PET-MAD-S 1.6 (machine-learned potential) run on orthorhombic SrPb3Se4 (Cmmm) finished: volume = 29.9 Å³ per atom
PBEsol run on orthorhombic AcBr2I (Cmcm) finished: volume = 32.9 Å³ per atom
HSE06 run on tetragonal Y3IrZn2 (P4/mmm) finished: volume = 22.0 Å³ per atom
r2SCAN run on tetragonal YSc2InP (P4/mmm) finished: volume = 25.1 Å³ per atom